Simulation summary

DD-RSH-CAM predicts that CaHfO3 (space group R-3c) has a calculated band gap E_g of 7.16 eV.